DFT results

Q: What does PBEsol give for the (101) surface of TaRh [P4/mmm] (18.2 Å film)?
A: The electron work function is 4.51 eV.